Computed values

formula  symmetry  case  method  remark  result
TaSi2 (tantalum disilicide)  P6222  Ir solute, rich limits set by the pure elements or spontaneous vacancies, ignoring other compounds  PBEsol on r2SCAN geometries  the same calculation in r2SCAN missed its lab check  activation energy for Si-vacancy-mediated diffusion at equilibrium under Ta-rich conditions, referenced to the most stable site 2.11 eV; Q (V_Si mechanism, equilibrium, Si-rich, from the most stable site) 4.56 eV
CoSi2 (cobalt disilicide)  Fm-3m  Be solute, rich limits set by the pure elements or spontaneous vacancies, ignoring other compounds  RPBE on r2SCAN geometries  the same calculation in r2SCAN missed its lab check; this route is in doubt  activation energy for Si-vacancy-mediated diffusion at equilibrium under Co-rich conditions, referenced to the most stable site 2.78 eV; Q (V_Si mechanism, equilibrium, Si-rich, from the most stable site) 4.26 eV